formula & symmetry & case & theory & remark & E − E(R-3 order, 67% unlike pairs) [meV per atom] \\
\hline
Ag2TeCl6 & R-3 & R-3 order with 33% unlike pairs & HSE06+D3(BJ) & doubtful: it includes the strain energy of another functional's geometry & 15.05 \\